Computed values

Within r2SCAN with HSE06 band edges, F on the S site (F_S) in tetragonal AgCuAl2S4 [#121] is found to have an ε(1+/1-) − Ev of 1.49 eV and an Ec − ε(1+/1-) of 1.09 eV.

Al on the Be site (Al_Be) in tetragonal ZnBeGe2N4 [#82] was studied in r2SCAN with HSE06 band edges, where its ε(1+/0) − Ev equals 3.79 eV and its donor ionization energy (1+/0) equals 0.04 eV.